Relaxed structures from a DFT study of interstitial Si near the interface of SiO2 on Si3N4

They can include metastable forms and reference structures, such as a clean host or a free molecule. Learned potentials proposed many of the starting structures, and made any amorphous part.

A periodic cell (H11N81O75Si98, charge +2), relaxed in r2SCAN:
265
Lattice="11.3 0 0 0 11.3 0 0.0291 0.0511 25.4063" pbc="T T T"
O 6.301 10.145 0.125
Si 6.875 8.628 0.227
N 1.801 6.475 0.321
Si 3.215 9.734 0.296
O 10.518 10.588 0.31
O 8.997 5.897 0.359
N 10.722 7.867 0.413
Si 9.637 2.251 0.666
O 4.993 5.927 0.777
N 4.187 8.367 0.797
O 11.087 2.944 0.933
N 1.677 9.267 0.87
Si 1.16 2.016 1.036
Si 6.126 4.802 1.059
N 3.773 11.148 1.085
N 8.303 3.092 1.269
Si 3.485 3.833 1.301
Si 5.51 10.913 1.269
Si 10.015 6.614 1.386
N 6.269 1.038 1.606
O 2.559 2.546 1.659
N 5.091 3.514 1.708
N 9.272 0.867 1.818
N 6.63 7.967 1.815
Si 1.535 6.132 1.937
Si 10.628 11.121 1.866
N 11.215 5.507 1.977
Si 7.781 1.59 2.055
N 0.69 0.876 2.202
N 2.731 4.972 2.324
Si 5.03 8.415 2.349
N 7.109 5.28 2.416
Si 1.305 9.184 2.563
Si 5.524 2.16 2.704
Si 8.039 3.89 2.775
N 5.207 10.05 2.793
Si 7.396 6.921 2.923
N 9.152 7.093 2.888
H 10.272 9.052 2.934
N 10.986 9.771 2.853
Si 3.758 11.008 2.87
N 1.478 7.535 3.068
N 7.082 2.545 3.401
Si 10.991 4.602 3.414
H 3.633 6.866 3.433
N 2.389 10.168 3.519
N 4.307 1.259 3.616
N 0.89 3.417 3.725
N 9.503 3.841 3.706
N 4.394 7.486 3.668
Si 0.715 1.69 3.8
Si 2.393 4.236 3.823
H 9.721 1.813 4.018
N 10.473 1.285 4.432
Si 9.657 6.692 4.514
N 11.16 5.973 4.628
N 6.826 7.354 4.57
N 2.402 5.644 4.739
Si 1.333 6.898 4.701
N 1.95 1.132 4.906
N 3.456 3.514 4.967
Si 3.517 1.852 5.059
H 7.479 2.419 5.138
N 8.451 5.517 5.136
Si 5.237 7.207 5.125
Si 1.878 10.706 5.084
Si 9.072 3.985 5.423
Si 10.271 0.303 5.746
N 0.314 10.398 5.67
N 9.263 7.756 5.828
N 8.123 2.652 5.915
Si 3.312 4.961 5.943
Si 7.786 6.819 5.903
N 4.846 5.685 6.019
N 1.843 7.658 6.216
N 8.918 10.661 6.243
H 10.929 4.915 6.324
N 3.023 10.131 6.285
N 5.049 8.276 6.536
H 5.49 10.642 6.536
N 10.24 4.232 6.624
N 4.141 1.534 6.673
Si 3.335 8.491 6.776
Si 9.271 9.059 6.855
Si 4.207 11.14 7.003
N 10.7 0.836 7.303
N 2.325 5.1 7.407
Si 5.798 5.293 7.397
N 7.004 6.566 7.392
Si 0.312 10.614 7.365
Si 7.481 2.485 7.476
N 6.078 3.566 7.517
Si 1.837 6.733 7.73
N 7.685 9.164 7.733
Si 7.985 10.887 7.702
N 6.801 0.851 7.828
Si 6.317 8.145 7.816
N 10.722 9.257 7.942
Si 4.719 2.571 7.976
N 1.566 0.178 8.192
Si 10.267 3.784 8.23
N 0.609 3.115 8.336
N 3.159 7.661 8.321
Si 0.463 1.46 8.428
N 8.9 2.738 8.497
Si 1.997 4.005 8.681
N 4.159 10.963 8.777
N 4.949 5.539 8.867
N 0.577 6.878 8.928
N 3.352 3.044 8.961
Si 5.707 0.413 9.185
N 8.816 11.191 9.192
Si 0.178 8.517 9.261
Si 4.304 7.017 9.423
N 5.594 8.181 9.449
Si 2.51 10.857 9.417
Si 9.316 1.499 9.595
N 5.405 2.007 9.594
N 10.22 4.82 9.604
H 5.47 5.104 9.624
N 1.638 9.448 9.878
N 10.991 1.245 9.993
N 1.73 4.804 10.203
H 9.377 4.752 10.155
Si 0.243 5.695 10.22
N 6.414 10.691 10.322
Si 4.079 2.582 10.443
Si 8.012 11.19 10.684
N 2.142 0.709 10.846
Si 5.843 9.159 10.822
N 10.821 8.587 10.85
N 8.369 1.597 11.012
N 3.867 6.538 11.038
H 8.718 6.935 11.136
Si 0.381 0.7 11.422
Si 2.932 5.094 11.368
Si 1.076 9.098 11.456
Si 3.497 0.704 11.813
N 3.83 3.637 11.75
Si 9.916 7.469 11.793
N 11.147 6.204 11.872
O 6.983 8.757 11.944
N 4.424 9.215 11.933
Si 3.736 7.645 12.336
N 8.651 10.771 12.25
N 2 7.981 12.413
N 0.73 10.511 12.354
Si 8.987 1.185 12.53
N 10.694 1.541 12.65
O 2.24 5.417 12.813
O 5.731 4.781 12.99
Si 1.12 6.583 12.972
Si 7.411 9.933 13.027
N 6.044 11.078 13.087
N 9.599 8.203 13.318
O 3.19 11.188 13.348
Si 4.609 3.649 13.351
H 10.146 9.053 13.42
Si 4.653 10.165 13.387
O 5.365 2.255 13.635
O 7.99 1.649 13.741
N 4.674 7.095 13.765
Si 1.52 10.651 13.829
O 7.506 6.798 13.938
Si 6.468 1.158 14.039
Si 6.066 6.028 13.965
O 1.284 2.976 14.106
Si 0.094 1.887 14.153
O 0.813 6.882 14.546
O 0.845 0.514 14.648
O 3.612 3.815 14.646
Si 8.448 7.992 14.573
O 1.718 9.38 14.724
N 7.523 9.458 14.68
N 4.763 9.57 14.97
O 10.295 2.288 15.23
Si 4.495 7.899 15.297
Si 2.251 3.275 15.41
O 6.203 5.211 15.364
O 6.327 0.534 15.533
Si 1.546 7.964 15.523
Si 6.257 10.192 15.71
O 3.052 7.516 15.887
O 9.167 7.835 15.998
O 2.45 1.844 16.198
O 5.658 7.445 16.343
O 1.467 4.322 16.403
Si 10.239 2.036 16.834
O 10.513 5.811 16.815
Si 6.354 6.01 16.765
O 0.807 8.271 16.898
O 8.745 1.563 17.135
O 0.102 1.006 17.246
O 7.853 6.158 17.343
Si 9.341 6.829 17.264
O 6.126 9.944 17.297
Si 1.706 0.915 17.379
Si 0.199 4.676 17.419
O 1.972 10.594 17.477
O 10.549 3.395 17.611
O 5.486 5.176 17.788
Si 1.218 9.285 18.129
O 4.697 2.815 18.345
Si 7.975 1.799 18.539
O 7.287 3.269 18.574
O 6.83 0.716 18.682
O 2.274 1.627 18.712
O 9.718 7.527 18.678
O 11.091 9.748 18.735
Si 5.822 10.789 18.671
O 4.367 0.184 18.771
Si 5.812 3.925 18.754
O 0.642 5.138 18.88
Si 3.84 1.681 19.131
O 2.105 8.42 19.19
Si 9.992 8.877 19.564
O 9.066 1.489 19.676
O 8.558 9.582 19.77
O 6.031 9.864 19.979
O 5.74 4.61 20.202
O 3.845 6.571 20.199
Si 0.759 4.995 20.496
Si 2.522 7.486 20.483
O 3.953 2.15 20.664
O 1.861 3.831 20.705
O 1.324 6.465 20.93
Si 7.387 9.858 20.881
Si 4.842 5.627 21.092
O 10.634 8.77 21.054
Si 8.986 1.01 21.227
O 10.667 4.564 21.263
O 7.683 0.049 21.49
Si 3.145 3.266 21.513
O 10.259 0.087 21.59
O 2.9 8.481 21.711
O 8.962 2.439 21.99
O 3.989 4.57 21.986
O 5.807 6.559 21.961
O 7.302 8.726 22.029
Si 10.857 9.989 22.137
Si 10.052 3.566 22.434
O 1.135 10.293 22.365
O 2.665 2.457 22.798
Si 6.827 7.409 22.873
O 11.286 2.676 22.959
Si 2.199 9.226 22.954
O 8.105 6.487 23.266
O 10.129 9.481 23.483
Si 1.401 2.93 23.657
O 9.348 4.329 23.684
O 1.444 4.615 23.723
O 1.278 8.162 23.772
O 3.676 6.551 23.98
O 3.231 9.84 24.055
Si 8.337 5.359 24.42
N 6.117 7.784 24.384
Si 2.539 5.504 24.548
H 9.55 1.81 24.703
O 1.495 1.87 24.884
O 6.92 4.764 24.998
Si 4.702 7.168 25.113
Si 9.963 9.272 25.07
O 3.353 4.239 25.161
O 8.448 8.89 25.348
Si 1.077 7.994 25.362

A periodic cell (H11N81O75Si98, charge +3, net moment 1 μB), relaxed in r2SCAN:
265
Lattice="11.3 0 0 0 11.3 0 0.0291 0.0511 25.4063" pbc="T T T"
O 6.305 10.125 0.129
Si 6.875 8.609 0.228
N 1.799 6.459 0.31
Si 3.21 9.717 0.288
O 10.506 10.574 0.314
O 8.974 5.889 0.377
N 10.722 7.854 0.414
Si 9.639 2.222 0.656
O 4.982 5.922 0.792
N 4.185 8.352 0.808
O 11.072 2.938 0.946
N 1.668 9.255 0.854
Si 1.144 2.005 1.045
Si 6.101 4.786 1.049
N 3.767 11.132 1.079
N 8.288 3.051 1.231
Si 3.471 3.81 1.297
Si 5.498 10.889 1.262
Si 10.02 6.599 1.373
N 6.248 1.018 1.597
O 2.543 2.529 1.675
N 5.078 3.498 1.711
N 6.635 7.955 1.833
N 9.268 0.848 1.853
Si 1.542 6.122 1.925
Si 10.625 11.099 1.863
Si 7.762 1.557 2.034
N 11.215 5.503 1.977
N 0.658 0.879 2.225
N 2.724 4.953 2.319
N 7.106 5.249 2.406
Si 5.028 8.398 2.356
Si 1.303 9.174 2.544
Si 5.51 2.141 2.699
Si 8.027 3.851 2.72
N 5.198 10.034 2.796
Si 7.407 6.884 2.899
N 9.155 7.06 2.908
H 10.27 9.032 2.898
N 10.981 9.756 2.863
Si 3.751 10.999 2.861
N 1.49 7.527 3.049
N 7.079 2.523 3.38
Si 10.982 4.611 3.411
H 3.699 6.799 3.442
N 2.373 10.169 3.491
N 4.296 1.246 3.623
N 0.871 3.428 3.746
N 9.468 3.867 3.682
N 4.436 7.447 3.688
Si 0.695 1.697 3.818
Si 2.387 4.232 3.824
H 9.688 1.432 3.856
N 10.458 1.323 4.503
Si 9.7 6.739 4.527
N 11.181 5.984 4.637
N 6.88 7.19 4.593
N 2.442 5.658 4.718
Si 1.368 6.908 4.682
N 1.933 1.126 4.908
N 3.425 3.499 4.985
Si 3.503 1.838 5.074
H 7.369 2.398 5.143
Si 5.264 7.123 5.148
Si 1.892 10.693 5.066
N 8.56 5.503 5.281
Si 9.042 3.861 5.369
N 0.357 10.365 5.715
Si 10.331 0.284 5.792
N 9.266 7.777 5.848
N 7.993 2.659 5.925
Si 3.311 4.954 5.942
N 4.875 5.619 6.047
Si 7.821 6.816 5.988
H 5.637 10.711 6.09
H 10.909 4.875 6.233
N 1.853 7.691 6.182
N 3.091 10.115 6.198
N 8.939 10.698 6.287
N 5.101 8.247 6.513
N 10.194 4.23 6.574
N 4.16 1.478 6.664
Si 3.375 8.486 6.725
Si 4.404 11.066 6.789
Si 9.293 9.092 6.882
N 10.818 0.825 7.327
N 2.278 5.164 7.349
N 7.004 6.522 7.439
Si 0.398 10.605 7.42
Si 7.414 2.461 7.519
Si 5.775 5.231 7.469
N 6.008 3.486 7.694
Si 1.823 6.782 7.697
N 7.699 9.156 7.742
Si 7.987 10.89 7.749
Si 6.335 8.123 7.848
N 6.769 0.839 7.917
N 10.731 9.268 7.948
Si 4.603 2.471 8.06
N 0.576 3.167 8.219
Si 10.23 3.782 8.215
N 1.667 0.146 8.323
N 3.19 7.661 8.272
Si 0.577 1.49 8.425
N 8.893 2.714 8.446
N 4.372 10.631 8.492
Si 1.935 4.093 8.608
N 3.223 3.09 8.866
N 4.889 5.517 8.888
N 0.532 6.865 8.882
Si 5.648 0.294 9.203
Si 0.163 8.496 9.247
Si 2.791 10.529 9.244
N 8.883 11.193 9.192
Si 4.302 7.015 9.427
N 5.636 8.126 9.471
Si 9.358 1.509 9.569
N 10.186 4.817 9.583
N 4.923 1.712 9.712
H 5.282 4.99 9.662
N 1.692 9.288 9.76
N 11.047 1.402 9.962
H 9.331 4.779 10.12
N 1.698 4.82 10.174
Si 0.214 5.702 10.2
N 6.477 10.632 10.305
Si 3.566 2.519 10.451
Si 8.052 11.202 10.68
Si 5.93 9.104 10.842
N 10.847 8.68 10.867
N 8.39 1.622 10.967
N 3.83 6.568 11.023
H 8.749 7.029 11.073
N 2.222 1.601 11.214
Si 2.926 5.11 11.346
Si 0.508 1.234 11.42
Si 1.137 9.114 11.364
Si 2.788 11.317 11.457
N 3.838 3.688 11.671
N 11.145 6.261 11.832
Si 9.925 7.534 11.788
N 4.511 9.165 11.922
O 7.088 8.759 11.955
N 1.171 10.752 12.076
N 8.723 10.819 12.247
Si 3.763 7.644 12.344
N 2.013 8.045 12.403
Si 8.99 1.248 12.504
N 10.685 1.695 12.645
O 2.222 5.458 12.781
Si 1.12 6.631 12.944
O 5.723 4.777 12.996
Si 7.493 9.959 13.034
N 6.124 11.086 13.029
O 3.287 11.118 13.208
Si 4.581 3.633 13.268
N 9.594 8.208 13.329
Si 4.739 10.183 13.326
O 5.333 2.234 13.533
H 10.219 8.975 13.553
O 7.98 1.72 13.688
N 4.665 7.089 13.775
Si 1.668 10.737 13.779
Si 6.464 1.19 13.973
Si 6.05 6.01 13.982
O 7.482 6.806 13.95
Si 0.084 1.974 14.171
O 1.195 3.122 14.186
O 0.896 0.586 14.503
O 0.803 6.93 14.512
O 3.604 3.799 14.594
Si 8.434 7.986 14.587
O 1.581 9.444 14.648
N 7.561 9.484 14.687
N 4.804 9.605 14.923
O 10.237 2.202 15.234
Si 4.507 7.944 15.28
Si 2.263 3.322 15.426
O 6.19 5.218 15.39
O 6.339 0.576 15.476
Si 1.515 8.028 15.488
Si 6.281 10.24 15.687
O 3.034 7.641 15.841
O 9.185 7.825 15.992
O 2.424 1.857 16.173
O 5.639 7.467 16.348
O 1.539 4.374 16.464
Si 10.237 2.004 16.847
O 10.518 5.801 16.825
Si 6.343 6.034 16.78
O 0.784 8.309 16.869
O 0.105 0.964 17.218
O 8.744 1.559 17.177
O 7.848 6.182 17.346
Si 9.347 6.826 17.267
O 6.138 9.998 17.273
Si 1.71 0.918 17.369
Si 0.223 4.682 17.432
O 1.989 10.595 17.467
O 10.604 3.371 17.578
O 5.484 5.209 17.819
Si 1.217 9.293 18.12
O 4.695 2.83 18.342
Si 7.968 1.819 18.57
O 7.286 3.291 18.585
O 6.818 0.741 18.722
O 2.272 1.641 18.695
O 9.731 7.534 18.675
O 11.097 9.762 18.741
Si 5.821 10.807 18.667
O 4.362 0.194 18.764
Si 5.807 3.94 18.762
O 0.608 5.137 18.911
Si 3.838 1.692 19.123
O 2.089 8.399 19.171
Si 9.998 8.883 19.562
O 9.057 1.512 19.711
O 8.561 9.582 19.776
O 6.031 9.858 19.959
O 5.723 4.597 20.223
O 3.83 6.56 20.205
Si 0.738 4.991 20.521
Si 2.505 7.477 20.474
O 3.937 2.153 20.659
O 1.833 3.82 20.729
O 1.313 6.461 20.948
Si 7.379 9.851 20.874
Si 4.822 5.616 21.102
O 10.64 8.775 21.054
Si 8.967 1.008 21.251
O 10.649 4.561 21.297
Si 3.128 3.257 21.518
O 7.67 11.336 21.502
O 10.245 0.089 21.612
O 2.886 8.486 21.694
O 8.937 2.428 22.033
O 3.964 4.564 21.999
O 5.787 6.546 21.977
O 7.286 8.714 22.024
Si 10.851 9.99 22.139
O 1.125 10.299 22.387
Si 10.036 3.553 22.455
O 2.656 2.436 22.804
Si 6.818 7.398 22.867
Si 2.192 9.22 22.943
O 11.268 2.655 22.979
O 8.097 6.475 23.271
O 10.12 9.467 23.483
Si 1.391 2.906 23.657
O 9.346 4.312 23.721
O 1.435 4.591 23.733
O 1.274 8.146 23.759
O 3.676 6.536 23.981
O 3.234 9.813 24.052
Si 8.324 5.349 24.423
N 6.118 7.765 24.394
Si 2.538 5.482 24.536
H 9.573 1.737 24.71
O 1.482 1.854 24.897
O 6.905 4.754 25.002
Si 4.697 7.156 25.112
Si 9.959 9.257 25.064
O 3.356 4.222 25.16
Si 1.076 7.976 25.345
O 8.45 8.87 25.372

A periodic cell (H11N81O75Si98, charge +3, net moment 1 μB), relaxed in r2SCAN:
265
Lattice="11.3 0 0 0 11.3 0 0.0291 0.0511 25.4063" pbc="T T T"
O 6.29 10.135 0.065
Si 6.891 8.618 0.2
N 1.808 6.461 0.31
Si 3.205 9.659 0.261
O 10.549 10.591 0.307
O 8.992 5.907 0.357
N 10.726 7.866 0.408
Si 9.649 2.262 0.652
N 4.189 8.323 0.747
O 5.019 5.925 0.772
O 11.102 2.949 0.928
N 1.686 9.249 0.871
Si 1.167 2.018 1.032
Si 6.15 4.792 1.05
N 3.807 11.086 1.106
Si 5.563 10.952 1.196
N 8.322 3.103 1.28
Si 3.496 3.824 1.297
Si 10.015 6.617 1.382
N 6.296 1.042 1.62
O 2.593 2.512 1.644
N 5.106 3.508 1.707
N 9.287 0.868 1.804
N 6.63 7.987 1.813
Si 1.537 6.12 1.929
Si 10.644 11.125 1.863
N 11.214 5.509 1.979
Si 7.816 1.609 2.069
N 0.709 0.875 2.2
N 2.73 4.955 2.313
Si 5.002 8.322 2.283
N 7.116 5.288 2.412
Si 1.305 9.173 2.565
N 5.114 10.038 2.648
Si 5.546 2.178 2.719
Si 8.055 3.908 2.787
N 10.995 9.77 2.848
Si 7.405 6.927 2.928
N 9.155 7.11 2.881
H 10.276 9.058 2.937
Si 3.711 11.072 2.909
N 1.495 7.529 3.066
N 7.098 2.552 3.406
Si 10.996 4.61 3.423
H 3.549 6.968 3.485
N 2.391 10.173 3.522
N 4.332 1.256 3.631
N 0.896 3.419 3.719
N 9.51 3.847 3.721
N 4.398 7.487 3.656
Si 0.717 1.694 3.803
Si 2.398 4.238 3.823
H 9.744 1.878 4.066
N 10.475 1.283 4.424
Si 9.658 6.709 4.512
N 11.159 5.982 4.626
N 6.821 7.378 4.557
N 2.408 5.649 4.732
Si 1.333 6.898 4.71
N 1.965 1.132 4.892
N 3.465 3.52 4.96
Si 3.518 1.864 5.088
N 8.44 5.536 5.114
Si 5.237 7.21 5.13
Si 1.874 10.71 5.106
H 7.487 2.432 5.158
Si 9.069 4.012 5.442
N 0.311 10.407 5.671
Si 10.267 0.314 5.752
N 9.261 7.771 5.819
N 8.132 2.67 5.926
Si 3.314 4.968 5.946
Si 7.785 6.838 5.898
N 4.851 5.689 6.01
N 1.846 7.661 6.214
N 8.915 10.671 6.241
N 3.028 10.136 6.282
H 10.901 4.974 6.362
N 5.048 8.285 6.527
H 5.487 10.653 6.53
N 4.143 1.541 6.68
N 10.218 4.282 6.65
Si 3.335 8.494 6.784
Si 9.271 9.07 6.859
Si 4.207 11.146 7.015
N 10.7 0.847 7.303
N 2.328 5.102 7.402
Si 5.801 5.299 7.397
N 7.002 6.576 7.381
Si 0.306 10.622 7.374
Si 7.484 2.492 7.489
N 6.08 3.573 7.514
Si 1.837 6.734 7.736
N 7.683 9.171 7.727
Si 7.984 10.897 7.709
N 6.8 0.859 7.827
Si 6.317 8.153 7.822
N 10.72 9.26 7.939
Si 4.724 2.581 7.993
N 1.567 0.185 8.189
Si 10.264 3.796 8.248
N 0.607 3.126 8.327
N 3.162 7.661 8.319
Si 0.464 1.47 8.433
N 8.903 2.742 8.504
Si 1.998 4.009 8.686
N 4.158 10.968 8.778
N 4.95 5.546 8.861
N 0.572 6.879 8.923
N 3.351 3.045 8.967
Si 5.709 0.419 9.193
N 8.818 11.196 9.193
Si 0.175 8.519 9.263
Si 4.306 7.02 9.43
N 5.594 8.187 9.447
Si 2.505 10.863 9.423
Si 9.318 1.503 9.605
N 5.407 2.014 9.596
N 10.219 4.826 9.621
H 5.463 5.101 9.619
N 1.634 9.451 9.873
N 10.994 1.251 9.994
H 9.393 4.732 10.195
N 1.734 4.813 10.201
Si 0.245 5.7 10.229
N 6.417 10.692 10.319
Si 4.077 2.579 10.455
Si 8.015 11.191 10.689
N 2.144 0.71 10.844
N 10.82 8.588 10.849
Si 5.844 9.163 10.828
N 8.369 1.599 11.016
N 3.871 6.54 11.038
H 8.718 6.935 11.138
Si 0.38 0.703 11.427
Si 2.935 5.096 11.373
Si 1.077 9.099 11.457
Si 3.496 0.707 11.82
N 3.829 3.639 11.754
Si 9.914 7.471 11.797
N 11.15 6.209 11.875
O 6.987 8.76 11.941
N 4.424 9.219 11.932
Si 3.739 7.647 12.34
N 8.654 10.773 12.252
N 2.002 7.981 12.41
N 0.733 10.513 12.353
Si 8.988 1.188 12.537
N 10.695 1.544 12.65
O 2.242 5.419 12.815
O 5.73 4.783 12.99
Si 1.122 6.585 12.976
Si 7.416 9.933 13.03
N 6.047 11.079 13.086
N 9.599 8.206 13.319
O 3.194 11.193 13.347
Si 4.611 3.651 13.358
H 10.151 9.052 13.427
Si 4.657 10.165 13.39
O 5.364 2.253 13.632
O 7.99 1.651 13.745
N 4.676 7.098 13.765
Si 1.52 10.651 13.832
O 7.507 6.8 13.936
Si 6.468 1.159 14.042
Si 6.069 6.029 13.965
O 1.289 2.974 14.106
Si 0.096 1.89 14.156
O 0.815 6.884 14.548
O 0.843 0.513 14.649
O 3.615 3.817 14.65
Si 8.45 7.991 14.575
O 1.724 9.379 14.722
N 7.525 9.458 14.681
N 4.765 9.571 14.972
O 10.296 2.289 15.231
Si 4.496 7.899 15.299
Si 2.255 3.273 15.413
O 6.204 5.211 15.364
O 6.328 0.533 15.534
Si 1.549 7.964 15.525
Si 6.261 10.192 15.711
O 3.054 7.516 15.89
O 9.17 7.832 15.999
O 2.455 1.841 16.197
O 5.661 7.445 16.343
O 1.467 4.316 16.407
Si 10.241 2.03 16.834
O 10.516 5.808 16.821
Si 6.355 6.01 16.765
O 0.807 8.272 16.898
O 8.75 1.547 17.136
O 0.105 1.002 17.245
O 7.853 6.156 17.345
Si 9.341 6.824 17.263
O 6.135 9.941 17.297
Si 1.709 0.912 17.377
Si 0.198 4.668 17.419
O 1.978 10.591 17.476
O 10.545 3.39 17.615
O 5.484 5.177 17.788
Si 1.224 9.284 18.126
O 4.697 2.809 18.338
Si 7.975 1.795 18.534
O 7.289 3.265 18.558
O 6.831 0.712 18.695
O 2.275 1.623 18.712
Si 5.814 3.918 18.741
O 9.718 7.525 18.679
O 11.101 9.748 18.742
Si 5.823 10.784 18.668
O 4.368 0.176 18.767
O 0.646 5.126 18.883
Si 3.843 1.673 19.122
O 2.109 8.413 19.187
Si 9.995 8.876 19.556
O 9.061 1.498 19.682
O 8.565 9.591 19.764
O 6.031 9.857 19.978
O 5.744 4.593 20.197
O 3.854 6.563 20.199
Si 0.764 4.986 20.495
Si 2.528 7.475 20.471
O 3.959 2.138 20.659
O 1.86 3.817 20.719
O 1.334 6.455 20.934
Si 7.391 9.859 20.868
Si 4.848 5.609 21.081
O 10.627 8.767 21.054
Si 8.978 1.012 21.226
O 10.676 4.557 21.274
O 7.682 0.043 21.497
Si 3.154 3.252 21.507
O 10.254 0.091 21.595
O 2.907 8.475 21.703
O 8.958 2.435 22.004
O 3.995 4.558 21.984
O 5.816 6.538 21.959
O 7.316 8.718 22.017
Si 10.849 9.99 22.125
Si 10.06 3.553 22.433
O 1.129 10.294 22.363
O 2.681 2.441 22.8
Si 6.853 7.392 22.838
Si 2.195 9.225 22.928
O 11.288 2.65 22.961
O 8.127 6.474 23.254
O 10.132 9.479 23.482
Si 1.407 2.902 23.644
O 9.375 4.316 23.701
O 1.445 4.586 23.734
O 1.295 8.16 23.769
O 3.684 6.521 23.957
O 3.229 9.85 24.042
Si 8.355 5.35 24.41
N 6.145 7.763 24.367
Si 2.543 5.48 24.537
H 9.55 1.82 24.693
O 1.508 1.849 24.885
O 6.936 4.752 24.991
Si 4.73 7.122 25.062
Si 9.98 9.282 25.066
O 3.379 4.233 25.16
Si 1.074 7.971 25.349
O 8.462 8.924 25.383
